DFT results

Formula; Symmetry; Case; Theory; Lowest zone-centre optic mode frequency (negative when imaginary) [cm^-1]
triclinic C4H8N10O8; P-1, #2; -; HSE06+D3(BJ); 50.71
monoclinic Fe-Co-Pt compound Fe2CoPt8; C2/m, #12; -; EAM (force field); 74.92
tetragonal Ta-Hf-W compound Ta4HfW5; P4/mmm, #123; -; DFT (PBEsol); 40.37
triclinic C5H5BrNO4Re; P-1, #2; at 2 GPa; HSE06+D3(BJ); 27.04